First-principles data

formula & space group & functional & bulk modulus B [GPa] \\
\hline
Ga5AlP4As2 & Pm & GFN1-xTB (tight binding) & 65 \\
CdHg$_2$Te$_3$ & Cmc2$_1$ & LDA & 47 \\